Calculated properties

[PBEsol ΔSCF on r²SCAN+rVV10 geometries] amorphous HfO₂ with 6.7 F atoms/nm², O atom (bonded to N, and to Hf of the surface) of intact adsorbed N2O, surface concentration Γ = 0.84 nm⁻² (remark: its lab check passed, but had no case like this; one small patch, and a learned potential made the glass; the surface is metastable, as it has a lower form): BE(O 1s) relative to E_vac of the surface prior to adsorption (single-line experimental calibration) = 541.66 eV, oxygen 1s core-electron binding energy shift (ΔCEBE) from the same level in the substrate = 5.88 eV